DFT results

Within revPBE+D3(BJ), wurtzite AlSb [P63mc] (-1.5% uniaxial strain along [0001]) is found to have an E$_{strain}$ of 2.230 meV atom⁻¹ and an applied uniaxial stress (σ > 0 for tension) of -1.689 GPa.